DFT results

- the gas-phase reaction GaMeCl2 → GaMeCl + Cl: a collision-limit estimate on ωB97M-V//PBE0-D3(BJ) (remark: not checked against measurements) log10 of an upper bound on the high-pressure rate constant in s⁻¹ at 200 °C -30.1, log10 of an upper bound on the high-pressure rate constant in s⁻¹ at 300 °C -21.9, log10 of an upper bound on the high-pressure rate constant in s⁻¹ at 400 °C -16.2
- gas-phase reaction AlMe3(OMe2) → AlMe3 + Me2O: a collision-limit estimate on r2SCAN-D4//PBE0-D3(BJ) (remark: not checked against measurements) log10 of an upper bound on the high-pressure rate constant in s⁻¹ at 200 °C 9.1, log10 of an upper bound on the high-pressure rate constant in s⁻¹ at 300 °C 10.6, log10 of an upper bound on the high-pressure rate constant in s⁻¹ at 400 °C 11.6
- gas-phase reaction SiHF3 → SiHF2 + F: a collision-limit estimate on ωB97M(2)//PBE0-D3(BJ) (remark: not checked against measurements) log10 of an upper bound on the high-pressure rate constant in s⁻¹ at 200 °C -56.7, log10 of an upper bound on the high-pressure rate constant in s⁻¹ at 300 °C -43.7, log10 of an upper bound on the high-pressure rate constant in s⁻¹ at 400 °C -34.5
- gas-phase reaction [ZnCl(OMe)]2 → 2 ZnCl(OMe): a collision-limit estimate on PBE0-D3(BJ) (remark: not checked against measurements) log10 of an upper bound on the high-pressure rate constant in s⁻¹ at 200 °C -1.6, log10 of an upper bound on the high-pressure rate constant in s⁻¹ at 300 °C 2.0, log10 of an upper bound on the high-pressure rate constant in s⁻¹ at 400 °C 4.5
- gas-phase reaction In(dmap) → In + dmap, dmap: 1-dimethylamino-2-propoxo: a collision-limit estimate on ωB97M(2)//PBE0-D3(BJ) (remark: not checked against measurements; spin-orbit coupling is treated only roughly) log10 of an upper bound on the high-pressure rate constant in s⁻¹ at 200 °C -25.2, log10 of an upper bound on the high-pressure rate constant in s⁻¹ at 300 °C -17.8, log10 of an upper bound on the high-pressure rate constant in s⁻¹ at 400 °C -12.7
- gas-phase reaction InH2(iPr) → InH2 + iPr: a collision-limit estimate on CCSD(T)//PBE0-D3(BJ) (remark: not checked against measurements) log10 of an upper bound on the high-pressure rate constant in s⁻¹ at 200 °C -7.3, log10 of an upper bound on the high-pressure rate constant in s⁻¹ at 300 °C -2.8, log10 of an upper bound on the high-pressure rate constant in s⁻¹ at 400 °C 0.3
- gas-phase reaction GeMe3(NEt2) → GeMe2(NEt2) + Me: a collision-limit estimate on ωB97M-V//PBE0-D3(BJ) (remark: not checked against measurements) log10 of an upper bound on the high-pressure rate constant in s⁻¹ at 200 °C -17.0, log10 of an upper bound on the high-pressure rate constant in s⁻¹ at 300 °C -10.8, log10 of an upper bound on the high-pressure rate constant in s⁻¹ at 400 °C -6.5
- gas-phase reaction GaMe2(OMe) → GaMe2 + OMe: a collision-limit estimate on ωB97M-V//PBE0-D3(BJ) (remark: not checked against measurements) log10 of an upper bound on the high-pressure rate constant in s⁻¹ at 200 °C -24.6, log10 of an upper bound on the high-pressure rate constant in s⁻¹ at 300 °C -17.1, log10 of an upper bound on the high-pressure rate constant in s⁻¹ at 400 °C -11.8
- gas-phase reaction In(iPr)3 → In(iPr)2 + iPr: a collision-limit estimate on ωB97M(2)//PBE0-D3(BJ) (remark: not checked against measurements) log10 of an upper bound on the high-pressure rate constant in s⁻¹ at 200 °C -5.2, log10 of an upper bound on the high-pressure rate constant in s⁻¹ at 300 °C -0.9, log10 of an upper bound on the high-pressure rate constant in s⁻¹ at 400 °C 2.2
- the gas-phase reaction Pd(allyl)(hfac) → Pd(allyl) + hfac, hfac: hexafluoroacetylacetonato: a collision-limit estimate on ωB97M(2)//PBE0-D3(BJ) (remark: not checked against measurements) log10 of an upper bound on the high-pressure rate constant in s⁻¹ at 200 °C -26.7, log10 of an upper bound on the high-pressure rate constant in s⁻¹ at 300 °C -18.3, log10 of an upper bound on the high-pressure rate constant in s⁻¹ at 400 °C -12.3
- gas-phase reaction Zn(NHMe)2 → Zn(NHMe) + NHMe: a collision-limit estimate on CCSD(T)//PBE0-D3(BJ) (remark: not checked against measurements) log10 of an upper bound on the high-pressure rate constant in s⁻¹ at 200 °C -17.7, log10 of an upper bound on the high-pressure rate constant in s⁻¹ at 300 °C -11.2, log10 of an upper bound on the high-pressure rate constant in s⁻¹ at 400 °C -6.7
- gas-phase reaction LuI3 → LuI2 + I: a collision-limit estimate on ωB97M-V//PBE0-D3(BJ) (remark: not checked against measurements) log10 of an upper bound on the high-pressure rate constant in s⁻¹ at 200 °C -22.6, log10 of an upper bound on the high-pressure rate constant in s⁻¹ at 300 °C -15.6, log10 of an upper bound on the high-pressure rate constant in s⁻¹ at 400 °C -10.8
- gas-phase reaction V(NEtMe)4 → V(NEtMe)3 + NEtMe: a collision-limit estimate on ωB97M(2)//PBE0-D3(BJ) (remark: not checked against measurements) log10 of an upper bound on the high-pressure rate constant in s⁻¹ at 200 °C -13.2, log10 of an upper bound on the high-pressure rate constant in s⁻¹ at 300 °C -7.3, log10 of an upper bound on the high-pressure rate constant in s⁻¹ at 400 °C -3.2
- the gas-phase reaction TiCp2(NEt2)2 → TiCp2(NEt2) + NEt2: a collision-limit estimate on PBE0-D3(BJ) (remark: not checked against measurements) log10 of an upper bound on the high-pressure rate constant in s⁻¹ at 200 °C 5.0, log10 of an upper bound on the high-pressure rate constant in s⁻¹ at 300 °C 7.8, log10 of an upper bound on the high-pressure rate constant in s⁻¹ at 400 °C 9.7
- gas-phase reaction Ca(guan)2 → Ca(guan) + guan, guan: N,N'-diisopropyl-2-dimethylamidoguanidinato: a collision-limit estimate on PBE0-D3(BJ) (remark: not checked against measurements) log10 of an upper bound on the high-pressure rate constant in s⁻¹ at 200 °C -23.5, log10 of an upper bound on the high-pressure rate constant in s⁻¹ at 300 °C -15.6, log10 of an upper bound on the high-pressure rate constant in s⁻¹ at 400 °C -10.1
- gas-phase reaction AlMe2(NMe2) → AlMe(NMe2) + Me: a collision-limit estimate on CCSD(T)//PBE0-D3(BJ) (remark: not checked against measurements) log10 of an upper bound on the high-pressure rate constant in s⁻¹ at 200 °C -20.1, log10 of an upper bound on the high-pressure rate constant in s⁻¹ at 300 °C -13.4, log10 of an upper bound on the high-pressure rate constant in s⁻¹ at 400 °C -8.7
- gas-phase reaction GaF3(PH3) → GaF3 + PH3: a collision-limit estimate on ωB97M-V//PBE0-D3(BJ) (remark: not checked against measurements) log10 of an upper bound on the high-pressure rate constant in s⁻¹ at 200 °C 7.9, log10 of an upper bound on the high-pressure rate constant in s⁻¹ at 300 °C 9.5, log10 of an upper bound on the high-pressure rate constant in s⁻¹ at 400 °C 10.6
- gas-phase reaction Cr(CO)6 → Cr(CO)5 + CO: a collision-limit estimate on ωB97M(2)//PBE0-D3(BJ) (remark: not checked against measurements) log10 of an upper bound on the high-pressure rate constant in s⁻¹ at 200 °C -1.8, log10 of an upper bound on the high-pressure rate constant in s⁻¹ at 300 °C 1.8, log10 of an upper bound on the high-pressure rate constant in s⁻¹ at 400 °C 4.3
- gas-phase reaction Al(OSiMe3)3 → Al(OSiMe3)2 + OSiMe3: a collision-limit estimate on PBE0-D3(BJ) (remark: not checked against measurements) log10 of an upper bound on the high-pressure rate constant in s⁻¹ at 200 °C -38.7, log10 of an upper bound on the high-pressure rate constant in s⁻¹ at 300 °C -28.3, log10 of an upper bound on the high-pressure rate constant in s⁻¹ at 400 °C -21.0
- the gas-phase reaction BMe2Cl → BMe2 + Cl: a collision-limit estimate on ωB97M(2)//PBE0-D3(BJ) (remark: not checked against measurements) log10 of an upper bound on the high-pressure rate constant in s⁻¹ at 200 °C -40.4, log10 of an upper bound on the high-pressure rate constant in s⁻¹ at 300 °C -30.3, log10 of an upper bound on the high-pressure rate constant in s⁻¹ at 400 °C -23.2
- the gas-phase reaction CH3I → CH3 + I: a collision-limit estimate on ωB97M-V//PBE0-D3(BJ) (remark: not checked against measurements) log10 of an upper bound on the high-pressure rate constant in s⁻¹ at 200 °C -8.5, log10 of an upper bound on the high-pressure rate constant in s⁻¹ at 300 °C -4.1, log10 of an upper bound on the high-pressure rate constant in s⁻¹ at 400 °C -1.0
- gas-phase reaction InH3(PH3) → InH3 + PH3: a collision-limit estimate on ωB97M-V//PBE0-D3(BJ) (remark: not checked against measurements) log10 of an upper bound on the high-pressure rate constant in s⁻¹ at 200 °C 11.7, log10 of an upper bound on the high-pressure rate constant in s⁻¹ at 300 °C 12.4, log10 of an upper bound on the high-pressure rate constant in s⁻¹ at 400 °C 12.8
- gas-phase reaction TeH(OMe) → TeH + OMe: a collision-limit estimate on ωB97M(2)//PBE0-D3(BJ) (remark: not checked against measurements; spin-orbit coupling is treated only roughly) log10 of an upper bound on the high-pressure rate constant in s⁻¹ at 200 °C -5.5, log10 of an upper bound on the high-pressure rate constant in s⁻¹ at 300 °C -1.6, log10 of an upper bound on the high-pressure rate constant in s⁻¹ at 400 °C 1.1
- gas-phase reaction ReCp(CO)2(NCMe) → ReCp(CO)(NCMe) + CO, NCMe: acetonitrile: a collision-limit estimate on ωB97M-V//PBE0-D3(BJ) (remark: not checked against measurements; a ground state's spin is unsure) log10 of an upper bound on the high-pressure rate constant in s⁻¹ at 200 °C -11.5, log10 of an upper bound on the high-pressure rate constant in s⁻¹ at 300 °C -6.3, log10 of an upper bound on the high-pressure rate constant in s⁻¹ at 400 °C -2.7